formula & space group & functional & G-modulus [GPa] & Young's modulus E [GPa] \\
\hline
Cs2GeICl3 & Pnma, No. 62 & r2SCAN+rVV10 & 6 & 16 \\